{"compound": "CaScAsO", "space_group": "Pmma", "method": "r²SCAN", "ΔEf [eV atom⁻¹]": -2.38}
{"compound": "YAgW2O8", "space_group": "P1, no. 1", "method": "r²SCAN", "ΔEf [eV atom⁻¹]": -2.43}
{"compound": "FePd4Zn", "space_group": "P4/mmm", "method": "r²SCAN", "ΔEf [eV atom⁻¹]": -0.31}
{"compound": "TlLaGeS4", "space_group": "P21/m, no. 11", "method": "r2SCAN+rVV10", "ΔEf [eV atom⁻¹]": -1.24}
{"compound": "Rb2(O2)Br", "space_group": "C2/m, no. 12", "method": "r2SCAN+rVV10", "ΔEf [eV atom⁻¹]": -1.36}
{"compound": "TiV2B2", "space_group": "P4/mbm, no. 127", "method": "r²SCAN", "ΔEf [eV atom⁻¹]": -0.68}
{"compound": "C3H8N10O", "space_group": "P-1, no. 2", "method": "r2SCAN+rVV10", "ΔEf [eV atom⁻¹]": -0.05}
{"compound": "La2Cr2C2N", "space_group": "C2/m", "method": "r²SCAN", "ΔEf [eV atom⁻¹]": -0.49}
{"compound": "ScNiBN", "space_group": "P4/nmm, no. 129", "method": "r²SCAN", "ΔEf [eV atom⁻¹]": -1.22}
{"compound": "Y2CdF8", "space_group": "C2/m, no. 12", "method": "r²SCAN", "ΔEf [eV atom⁻¹]": -3.91}
{"compound": "La2ZnIn", "space_group": "Fm-3m", "method": "r²SCAN", "ΔEf [eV atom⁻¹]": -0.47}
{"compound": "HfZr2Ni4Bi2Sb2", "space_group": "I-42m", "method": "r²SCAN", "ΔEf [eV atom⁻¹]": -0.55}